Simulation summary

compound & case & theory & remark & ionization energy [eV] \\
\hline
Sb3InSe2Te4 & sheet, -0.75% uniaxial strain in its plane, at right angles to a shortest lattice vector & DFT-PBE & doubtful & 4.94 \\
MoW3Se8 & 2D slab, on the lattice of MoW3S8 & LAK & - & 5.18 \\
MoO3 (molybdic oxide) & 2D slab, +0.5% uniaxial strain in its plane, at right angles to a shortest lattice vector & DFT-PBE & - & 8.53 \\
BiSbSe3 & 2D slab & HSE06@PBE & - & 5.80 \\
Sn2GeCdO4 & sheet, on the lattice of Sn2GeZnO4 & HSE06@PBE & doubtful & 5.04 \\
CdI2 (cadmium(II) iodide) & 2D slab, +1.6% biaxial strain in its plane & DFT-HSE06 & - & 7.08 \\
WMoS4 & 2D slab, +1% uniaxial strain in its plane, at right angles to a shortest lattice vector & DFT-HSE06 & - & 6.23 \\
Pb2SSe & 2D slab & vdW-DF-cx & doubtful & 4.45 \\
BiGe2SbS5 & sheet & DFT-r2SCAN & doubtful & 5.67 \\
InGaSe2 & 2D slab, +2% uniaxial strain along a shortest lattice vector, other dimensions held & HSE06@PBE & doubtful & 6.43 \\
ScAsSe2Te & 2D slab, on the lattice of ScSbSe2Te & AM05 & doubtful & 4.96 \\
Mo2SSe3 & sheet, +3.2% uniaxial strain along a shortest lattice vector & DFT-PBE & doubtful & 5.36 \\
InSbSeTe2 & 2D slab, +0.5% biaxial strain in its plane & HSEsol & doubtful & 5.94 \\
InCl (indium(I) chloride) & 2D slab, on the lattice of InBr & HSE06@PBE & - & 6.04 \\
NbSeI2 & 2D slab, -2.4% biaxial strain in its plane & DFT-PBE & - & 5.10 \\
Ge2SSe3 & 2D slab, on the lattice of Sn2SSe3 & HSEsol & - & 6.79 \\
As2S3 & sheet, +1% uniaxial strain in its plane, at right angles to a shortest lattice vector & PBE+D4 & - & 5.74 \\
PbSnI6 & 2D slab & HSE06+D3(BJ) & - & 6.71 \\
SnZnTe2 & 2D slab & DFT-r2SCAN & doubtful & 5.93 \\
Bi2SeTe2 & 2D slab, +2% uniaxial strain in its plane, at right angles to a shortest lattice vector & DFT-r2SCAN & doubtful & 6.21 \\
Zr4SSe7 & sheet & DFT-r2SCAN & - & 6.01 \\
BiSb3S6 & 2D slab, +2% uniaxial strain in its plane, at right angles to a shortest lattice vector & PBE0@PBE & doubtful & 6.25 \\
TiHf2S6 & 2D slab & DFT-PBEsol & - & 6.08 \\
InGaS2 & sheet, on the lattice of InGaSe2 & DFT-PBE & - & 6.10 \\